Relaxed structures from a DFT study of SiClF adsorbed on Si-terminated ZrSi2(021) (axes c < a < b)

They can include metastable forms and reference structures, such as a clean host or a free molecule. Learned potentials proposed many of the starting structures, and made any amorphous part.

A slab (ClFSi37Zr18), relaxed in rev-vdW-DF2 with the first 30 atoms held:
57
Lattice="9.9472 0 0 -3.7619 9.2084 0 0 0 25" pbc="T T F"
Si 2.498 0.55 6
Si 4.559 3.619 6
Si 6.621 6.689 6
Si 7.399 1.712 6.352
Si -0.487 4.781 6.352
Si 1.575 7.851 6.352
Zr 9.669 0.187 7.045
Zr 1.783 3.256 7.045
Zr 3.845 6.326 7.045
Zr 4.782 1.242 7.301
Zr 6.844 4.311 7.301
Zr -1.041 7.381 7.301
Si -0.833 2.787 7.994
Si 1.229 5.856 7.994
Si 3.291 8.926 7.994
Si 2.007 0.879 8.345
Si 4.068 3.949 8.345
Si 6.13 7.018 8.345
Si 5.917 2.707 9.291
Si -1.969 5.777 9.291
Si 0.093 8.846 9.291
Si 8.756 0.8 9.642
Si 0.871 3.869 9.642
Si 2.932 6.939 9.642
Zr 3.141 2.345 10.335
Zr 5.202 5.414 10.335
Zr -2.683 8.484 10.335
Zr 6.14 0.33 10.591
Zr 8.202 3.4 10.591
Zr 0.316 6.469 10.591
Si 0.498 1.876 11.262
Si 2.585 4.947 11.3
Si 4.634 8.017 11.272
Si 5.406 3.073 11.673
Si -2.497 6.122 11.675
Si -0.444 9.187 11.651
Si 7.207 1.843 12.637
Si -0.653 4.899 12.575
Si 1.385 7.972 12.585
Si -3.578 9.109 12.949
Si 2.236 2.905 12.98
Si 4.355 6.027 13.023
Zr 4.542 1.382 13.608
Zr -1.281 7.543 13.645
Zr 6.646 4.502 13.692
Zr 3.725 8.622 13.83
Zr -0.398 2.499 13.881
Zr 1.651 5.587 13.861
Si 3.783 4.031 14.449
Si 1.791 0.986 14.521
Si 5.98 7.252 14.512
Si -0.826 5.041 14.907
Si 1.204 8.117 14.929
Si 7.038 1.861 15.02
Si 5.089 2.868 16.019
Cl 6.162 4.686 16.549
F 4.609 2.363 17.473

A slab (ClFSi37Zr18), relaxed in rev-vdW-DF2 with the first 30 atoms held:
57
Lattice="9.9472 0 0 -3.7619 9.2084 0 0 0 25" pbc="T T F"
Si 2.498 0.55 6
Si 4.559 3.619 6
Si 6.621 6.689 6
Si 7.399 1.712 6.352
Si -0.487 4.781 6.352
Si 1.575 7.851 6.352
Zr 9.669 0.187 7.045
Zr 1.783 3.256 7.045
Zr 3.845 6.326 7.045
Zr 4.782 1.242 7.301
Zr 6.844 4.311 7.301
Zr -1.041 7.381 7.301
Si -0.833 2.787 7.994
Si 1.229 5.856 7.994
Si 3.291 8.926 7.994
Si 2.007 0.879 8.345
Si 4.068 3.949 8.345
Si 6.13 7.018 8.345
Si 5.917 2.707 9.291
Si -1.969 5.777 9.291
Si 0.093 8.846 9.291
Si 8.756 0.8 9.642
Si 0.871 3.869 9.642
Si 2.932 6.939 9.642
Zr 3.141 2.345 10.335
Zr 5.202 5.414 10.335
Zr -2.683 8.484 10.335
Zr 6.14 0.33 10.591
Zr 8.202 3.4 10.591
Zr 0.316 6.469 10.591
Si 0.51 1.885 11.278
Si 2.572 4.954 11.278
Si 4.633 8.025 11.295
Si 5.422 3.05 11.649
Si -0.412 9.175 11.649
Si -2.483 6.122 11.667
Si 7.241 1.828 12.588
Si -0.651 4.892 12.571
Si 1.407 7.953 12.588
Si 2.257 2.938 12.921
Si 4.325 6.047 13.019
Si -3.602 9.057 13.017
Zr 4.596 1.367 13.594
Zr 6.619 4.466 13.658
Zr -1.27 7.531 13.658
Zr -0.39 2.51 13.833
Zr 1.652 5.551 13.833
Zr 3.72 8.637 13.887
Si 1.916 1.031 14.478
Si 3.894 3.975 14.478
Si 5.939 7.148 14.569
Si 7.035 1.978 14.929
Si -0.849 5.025 14.904
Si 1.191 8.087 14.929
Si 2.744 2.611 16.073
F 1.649 3.346 17.014
Cl 4.033 1.744 17.472

A slab (ClFSi37Zr18), relaxed in rev-vdW-DF2 with the first 30 atoms held:
57
Lattice="9.9472 0 0 -3.7619 9.2084 0 0 0 25" pbc="T T F"
Si 2.498 0.55 6
Si 4.559 3.619 6
Si 6.621 6.689 6
Si 7.399 1.712 6.352
Si -0.487 4.781 6.352
Si 1.575 7.851 6.352
Zr 9.669 0.187 7.045
Zr 1.783 3.256 7.045
Zr 3.845 6.326 7.045
Zr 4.782 1.242 7.301
Zr 6.844 4.311 7.301
Zr -1.041 7.381 7.301
Si -0.833 2.787 7.994
Si 1.229 5.856 7.994
Si 3.291 8.926 7.994
Si 2.007 0.879 8.345
Si 4.068 3.949 8.345
Si 6.13 7.018 8.345
Si 5.917 2.707 9.291
Si -1.969 5.777 9.291
Si 0.093 8.846 9.291
Si 8.756 0.8 9.642
Si 0.871 3.869 9.642
Si 2.932 6.939 9.642
Zr 3.141 2.345 10.335
Zr 5.202 5.414 10.335
Zr -2.683 8.484 10.335
Zr 6.14 0.33 10.591
Zr 8.202 3.4 10.591
Zr 0.316 6.469 10.591
Si 0.511 1.884 11.283
Si 2.573 4.954 11.282
Si 4.633 8.024 11.296
Si 5.422 3.052 11.647
Si -0.413 9.174 11.647
Si -2.485 6.124 11.666
Si 7.241 1.829 12.589
Si -0.652 4.893 12.568
Si 1.408 7.953 12.589
Si 2.257 2.938 12.93
Si 4.325 6.05 13.017
Si -3.602 9.057 13.017
Zr 4.594 1.369 13.584
Zr 6.619 4.469 13.655
Zr -1.272 7.532 13.655
Zr -0.393 2.511 13.84
Zr 1.651 5.553 13.838
Zr 3.72 8.638 13.888
Si 1.913 1.034 14.485
Si 3.893 3.979 14.48
Si 5.938 7.148 14.568
Si 7.027 1.98 14.928
Si -0.853 5.028 14.898
Si 1.187 8.094 14.928
Si 2.834 2.558 16.096
F 3.928 1.825 17.048
Cl 1.559 3.429 17.501

A slab (ClFSi37Zr18), relaxed in rev-vdW-DF2 with the first 30 atoms held:
57
Lattice="9.9472 0 0 -3.7619 9.2084 0 0 0 25" pbc="T T F"
Si 2.498 0.55 6
Si 4.559 3.619 6
Si 6.621 6.689 6
Si 7.399 1.712 6.352
Si -0.487 4.781 6.352
Si 1.575 7.851 6.352
Zr 9.669 0.187 7.045
Zr 1.783 3.256 7.045
Zr 3.845 6.326 7.045
Zr 4.782 1.242 7.301
Zr 6.844 4.311 7.301
Zr -1.041 7.381 7.301
Si -0.833 2.787 7.994
Si 1.229 5.856 7.994
Si 3.291 8.926 7.994
Si 2.007 0.879 8.345
Si 4.068 3.949 8.345
Si 6.13 7.018 8.345
Si 5.917 2.707 9.291
Si -1.969 5.777 9.291
Si 0.093 8.846 9.291
Si 8.756 0.8 9.642
Si 0.871 3.869 9.642
Si 2.932 6.939 9.642
Zr 3.141 2.345 10.335
Zr 5.202 5.414 10.335
Zr -2.683 8.484 10.335
Zr 6.14 0.33 10.591
Zr 8.202 3.4 10.591
Zr 0.316 6.469 10.591
Si 0.513 1.898 11.262
Si 2.577 4.956 11.272
Si 4.646 8.014 11.299
Si 3.337 0.006 11.65
Si 5.398 3.064 11.674
Si 7.447 6.112 11.673
Si 7.227 1.82 12.575
Si -0.682 4.91 12.639
Si 1.393 7.982 12.584
Si 2.222 2.938 12.95
Si 4.314 5.967 13.022
Si -3.542 9.108 12.981
Zr 4.541 1.404 13.645
Zr -1.26 7.553 13.606
Zr 6.591 4.421 13.692
Zr 1.674 5.57 13.83
Zr -0.403 2.492 13.881
Zr 3.701 8.636 13.86
Si 1.825 1.037 14.521
Si 3.793 4.001 14.514
Si 5.947 7.251 14.453
Si 7.029 1.928 14.907
Si 1.189 8.095 14.928
Si -0.762 5.06 15.023
Si -2.436 6.471 16.023
Cl 6.231 4.799 16.559
F -2.133 7.108 17.473

A slab (ClFSi37Zr18), relaxed in rev-vdW-DF2 with the first 30 atoms held:
57
Lattice="9.9472 0 0 -3.7619 9.2084 0 0 0 25" pbc="T T F"
Si 2.498 0.55 6
Si 4.559 3.619 6
Si 6.621 6.689 6
Si 7.399 1.712 6.352
Si -0.487 4.781 6.352
Si 1.575 7.851 6.352
Zr 9.669 0.187 7.045
Zr 1.783 3.256 7.045
Zr 3.845 6.326 7.045
Zr 4.782 1.242 7.301
Zr 6.844 4.311 7.301
Zr -1.041 7.381 7.301
Si -0.833 2.787 7.994
Si 1.229 5.856 7.994
Si 3.291 8.926 7.994
Si 2.007 0.879 8.345
Si 4.068 3.949 8.345
Si 6.13 7.018 8.345
Si 5.917 2.707 9.291
Si -1.969 5.777 9.291
Si 0.093 8.846 9.291
Si 8.756 0.8 9.642
Si 0.871 3.869 9.642
Si 2.932 6.939 9.642
Zr 3.141 2.345 10.335
Zr 5.202 5.414 10.335
Zr -2.683 8.484 10.335
Zr 6.14 0.33 10.591
Zr 8.202 3.4 10.591
Zr 0.316 6.469 10.591
Si 0.516 1.887 11.272
Si 2.583 4.944 11.3
Si 4.636 8.037 11.262
Si 5.385 3.042 11.673
Si -2.487 6.146 11.65
Si -0.426 9.204 11.674
Si 7.203 1.84 12.639
Si -0.67 4.912 12.585
Si 1.403 7.96 12.575
Si -3.603 9.076 12.949
Si 2.252 2.898 13.024
Si 4.342 6.039 12.98
Zr 6.624 4.484 13.606
Zr -1.283 7.543 13.644
Zr 4.528 1.352 13.691
Zr -0.389 2.5 13.831
Zr 1.638 5.567 13.86
Zr 3.72 8.631 13.881
Si 1.732 0.931 14.511
Si 3.884 4.183 14.452
Si 5.948 7.176 14.52
Si -0.873 5.026 14.928
Si 1.205 8.066 14.908
Si 7.125 1.99 15.024
Si 5.449 3.399 16.016
Cl 4.165 1.727 16.551
F 5.734 4.047 17.464
